Computed values

Within PBEsol, RuCu4Ni4 (I4/mmm, no. 139) is found to have an elastic constant C13 of 174.7 GPa, an elastic constant C33 of 263.0 GPa, an elastic constant C44 of 115.8 GPa, a highest zone-centre vibration of the computed cell of 256.5 cm⁻¹, a largest spin moment on one atom of 1.202 μB and an energy of mixing from RuNi8 and RuCu8 in the I4/mmm structure of 47.15 meV/atom.

ReSeTe (F-43m, no. 216) was studied in r2SCAN+rVV10 (remark: doubtful: it includes the strain energy of another functional's geometry), where its formation energy equals -0.31 eV per atom.

Within vdW-DF2, a (100) film of MgPt2In (about 8 Å thick ({110} on the underlying tetragonal axes), with Sn for the outermost In) (remark: doubtful) is found to have a density of states within about 0.2 eV of the Fermi level of 0.322 states/eV per atom.

BaAgF6 (C2/m, no. 12) was studied in r2SCAN, where its lattice constant a equals 6.637 Å, its lattice constant b equals 7.660 Å, its lattice constant c equals 4.817 Å, its density equals 5.005 g/cm³, its mean distance to the nearest neighbour equals 2.070 Å and its β of the conventional cell equals 103.3 °.

Within LDA, V_{Br}× in MoOBr4 (I4, no. 79) (vs. pure elements, 30 atoms/cell) (remark: doubtful: it includes the strain energy of another functional's geometry) is found to have a formation energy of 2.04 eV.

The (010) surface of W3Mo2Ni (Amm2) (6.4 Å film) was studied in PBEsol, where its work function equals 4.34 eV.

Within r2SCAN+D3(BJ), the (010) surface of YBiO4 (C2/c) (5.5 Å film) is found to have a surface energy of 1.57 J/m².

Ag2GaAl6 (C2/m, no. 12) was studied in PBEsol, where its volume equals 16.5 Å³ per atom.

An isolated sheet of TiMoSe4 (C2/m, no. 12) (number of layers: 2) was studied in HSE06+D3(BJ), where its theoretical band gap equals 0.00 eV.

The (010) surface of SnGeTe2 (Cm, no. 8) (4.3 Å thick film) was studied in r2SCAN, where its electron affinity equals 3.90 eV.

InCu3Au4Sn4 (C2/m, no. 12) was studied in GAM, where its density of states within about 0.4 eV of the Fermi level equals 0.344 states/eV per atom.

V_{Sc}× in Sc3ZnO (Pm-3m, no. 221) (calculated in a cell of 40 atoms) was studied in PBEsol, where its density of states within about 0.4 eV of the Fermi level equals 0.589 states/eV per atom.

Within HSE06, the (110) surface of BaCuSn (C2/m, no. 12) (12.4 Å thick film) (remark: doubtful: it includes the strain energy of another functional's geometry) is found to have a surface energy of 0.74 J/m².

The (001) surface of Pt3Sn4 (C2/m) (10.8 Å film) was studied in HSE06, where its density of states within about 0.2 eV of the Fermi level equals 0.401 states/eV per atom.

Within HSE06, Ta_{Hf} in YAgHfS4 (Imma, no. 74) (with 12.5% tantalum) (remark: doubtful) is found to have a theoretical widest gap near the Fermi level of 0.778 eV.

Within r2SCAN+D3(BJ), the (100) surface of BeAg2SnS4 (I-4, no. 82) (11.3 Å thick film) is found to have an electron affinity of 3.79 eV.

The (100) surface of LaRu2GeN (Cmcm, no. 63) (3.9 Å thick film) was studied in rev-vdW-DF2, where its work function equals 3.95 eV.

Bi6O3GeS5 (Cm, no. 8) (close dopant pair) was studied in r2SCAN+rVV10 (remark: doubtful: a label or description may not fit the structure that was computed), where its interaction energy of the pair (negative for attraction) equals -1.227 eV.

Within MS0, Sn_{i}× in Sr3Zn2Sn2 (Immm, no. 71) (vs. pure elements, 35 atoms/cell) (remark: doubtful: it includes the strain energy of another functional's geometry) is found to have a formation energy of 0.34 eV.

The (110) surface of SrSiAs2 (I-42d) (5.0 Å film) was studied in r2SCAN, where its theoretical band gap equals 1.43 eV.

Pb substituting for Sn (site 7 of 8) in Sn8Ge3Si5 (Pm) (1 in 16) was studied in PBEsol, where its substitution energy equals 0.55 eV.

TiTaAl4 (Cmcm, no. 63) was studied in LAK, where its density of states within about 0.4 eV of the Fermi level equals 0.389 states/eV per atom.

A (100) film of Mn2Hg5 (about 10 Å thick, with Ag for the outermost Hg) was studied in PBEsol, where its theoretical band gap equals 0.00 eV.

BaAlSnH (P3m1) was studied in PBEsol, where its volume equals 23.3 Å³ per atom.

Within r2SCAN, La3PdAl3Si2 (P31m) is found to have a density of states within about 0.4 eV of the Fermi level of 0.457 states/eV per atom.

A neutral As vacancy (site 1 of 4) in Ga7AlP4As4 (R3m) (48-atom cell) was studied in r2SCANh, where its theoretical gap between filled and empty levels equals 0.000 eV.

The (010) surface of Fe9Ge (C2/m) (7.9 Å film) was studied in MACE-MPA-0 (machine-learned potential), where its surface energy equals 2.27 J/m².

Within optB88-vdW, the (10-10) surface of hexagonal close-packed Ba (11.3 Å thick film) (remark: doubtful: it includes the strain energy of another functional's geometry) is found to have a surface energy of 0.42 J/m².

Within MS1, the (11-20) surface of Ba6NiAu (P-31c, no. 163) (7.7 Å thick film) is found to have a work function of 2.23 eV.

The (110) surface of Y3ScIr4 (P4/mmm, no. 123) (9.3 Å thick film) was studied in r2SCAN, where its density of states within about 0.2 eV of the Fermi level equals 0.695 states/eV per atom.

Within BEEF-vdW, the (10-10) surface of SrAu6Si (R-3m, no. 166) (9.7 Å thick film) (remark: doubtful: it includes the strain energy of another functional's geometry) is found to have a surface energy of 0.51 J/m².

V_{Ti}× (14-fold site) in Ti5Si3 (I4/mcm, no. 140) (calculated in a cell of 32 atoms) was studied in PBEsol, where its density of states within about 0.4 eV of the Fermi level equals 0.993 states/eV per atom.